Calculated properties

crystal; symmetry; system; theory; remark; result
CsCoSe2; C2/m, no. 12; -; HSE06; -; theoretical energy gap 1.61 eV
Be4SO7; F-43m; -; HSE06; -; theoretical energy gap 2.67 eV
LaBiO2Se; P21/m, no. 11; uniaxially strained by +3% along [001]; r2SCAN; -; "energy relative to the unstrained structure 6.460 meV atom⁻¹; stress along the uniaxial loading direction (positive for tension) 3.238 GPa"
AgBSe2; Cc; -; PBEsol; -; "lowest optical phonon frequency at Γ (imaginary shown as negative) 29.66 cm^-1; mean high-frequency relative permittivity 8.177; zero-frequency electronic refractive index (directional average) 2.860"
YGaSi2; P4/mmm, no. 123; keeping the YGaAl2 lattice; r2SCAN; doubtful; mean Fermi velocity ⟨v_F⟩ 7.537 10⁵ m/s
Li2InI3; P-4m2, no. 115; at 4 gigapascals; HSE06; -; theoretical energy gap 2.55 eV
BaMgGa; P4/nmm; -; r2SCAN; -; ΔH_f -0.37 eV per atom
Mo4ZnAlC2; P-6m2, no. 187; -; HSE06; -; theoretical energy gap 0.00 eV